DFT results

crystal	space group	case	method	result
Ti2TaAl9	Fmmm	neutral Ti vacancy, 36-atom cell	DFT-PBEsol	DOS near E_F (about ±0.4 eV) 0.356 states/eV per atom
Zr8Se3S	Imm2	-	DFT-PBEsol	theoretical band gap E_g 0.00 eV
Co3Ag2PdSb6	No. 148	-	DFT-PBEsol	cell volume per atom 18.9 Å3/atom
La3Te4	No. 220	substitutional bromine impurity at the tellurium site, 1 in every 16 substituted	DFT-PBEsol	DOS near E_F (about ±0.4 eV) 0.748 states/eV per atom